Computed values

formula; symmetry; method; log moment slope with log volume; hydrostatic bulk modulus [GPa]
VCuSn2; P4/nmm, no. 129; r²SCAN; 1.12; 78.8